First-principles data

Q: What does HSE give for rhombohedral Ba2 Mo1 O6 Sr1 in R-3?
A: The theoretical least direct gap is 3.73 eV, the density is 5.88 g/cm³ and the energy above competing phases is -12 meV/atom.

Q: What does GGA-PBE give for Li2SbO4 in Imma?
A: The magnetic moment is 0.14 μB/atom.

Q: What does r2SCAN+rVV10 give for hexagonal H1 Te2 V1 in P6_3/mmc?
A: The magnetic moment is 0.00 μB/atom.

Q: What does r2SCAN+U give for TlNbF6 in R-3 (no spin)?
A: The volume is 19.3 Å³/atom.

Task: estimate the r²SCAN result for monoclinic Ba1 I6 Th1 in C2.
Answer: theoretical band gap 3.45 eV

Task: estimate the r2SCAN+rVV10 result for tetragonal Ag1 Br6 Ga1 Rb2 in I4/m.
Answer: density 4.61 g/cm³, energy above competing phases 52 meV/atom and cohesive energy 2.93 eV/atom

Q: What does r²SCAN give for Li2SrIr2O7 in I4/mmm?
A: The formation energy is -1.52 eV/atom.

Task: estimate the r2SCAN+U result for Ho2CoPa4O14 in P42/mnm.
Answer: formation energy -3.69 eV/atom

Task: estimate the r²SCAN result for monoclinic Ba4 Bi1 O8 Pb1 in P2/m.
Answer: magnetic moment 0.00 μB/atom

Task: estimate the r²SCAN result for orthorhombic H1 Mn1 Na1 O1 in I2_12_12_1.
Answer: density 3.03 g/cm³, energy above competing phases 67 meV/atom and cohesive energy 3.43 eV/atom

Q: What does r²SCAN give for monoclinic Cu1 La1 S2 in P2_1/c?
A: The theoretical band gap is 1.53 eV.

Q: What does GGA-PBE give for orthorhombic Cs1 I4 Tl1 in Cmcm?
A: The volume is 60.4 Å³/atom.

Q: What does r²SCAN give for TaV2H in P63/mmc?
A: The density is 9.80 g/cm³, the energy above competing phases is 20 meV/atom, the cohesive energy is 5.08 eV/atom and the states at Fermi level is 0.18 per eV per atom.

Q: What does r2SCAN's bands with HSE06's correction to the gap (with spin-orbit coupling) give for tetragonal Ag2 Ba1 Ge1 S4 in I-42m (temperature: 300, doping: 20)?
A: The theoretical band gap with spin-orbit coupling, negative for an overlap is 1.64 eV.

Q: What does HSE06 with spin-orbit coupling give for monoclinic Li2 Mg1 S4 Sn1 in P2/m?
A: The excess of the least direct gap over the band gap by HSE06 with spin-orbit coupling is 0.28 eV and the narrowing of HSE06's band gap by spin-orbit coupling is 0.00 eV.

Q: What does GGA-PBE give for BaPt2Be2 in I4/mmm?
A: The density is 9.24 g/cm³, the cohesive energy is 4.69 eV/atom and the states at Fermi level is 0.28 per eV per atom.